Formula & Symmetry & Case & Theory & Conduction band minimum below the vacuum level [eV] \\
\hline
GaAlNP & R3m & (11-20) surface plane, film thickness 3.5 Å & DFT (PBE) & 4.07 \\